Q: What does HSE06 give for AuGa24B7N32 (space group P1, no. 1)?
A: The calculated E_gap is 1.16 eV.

Task: estimate the the study of adsorption in HSE06+D4 (starting from r2SCAN's structures) result for the (010) surface of Ag2HgGeSeS3 (space group Cm, no. 8).
Answer: HSE06-D4 adsorption energy of CO -0.46 eV

Q: What does r2SCAN+rVV10 give for RuIn32As7P24 (space group P1, no. 1)?
A: The cell volume per atom is 25.8 Å^3/atom.

Task: estimate the r2SCAN+rVV10 result for a neutral Se vacancy in ordered CuGaTe0.5Se1.5 (space group C2, no. 5) (Se-rich).
Answer: defect formation enthalpy ΔHf 2.73 eV